Calculated properties

crystal, case, functional, lattice strain perpendicular to the (0001) planes [%]
hexagonal InGaO₃, -1% equibiaxial strain in (0001), DFT (PBEsol), 0.956